First-principles data

r2SCAN0 predicts that lithium borohydride [Pnma, orthorhombic] has a calculated direct band gap of 9.44 eV. B3LYP predicts that EuZn2P2 [P-3m1] has an E_form of -0.84 eV per atom.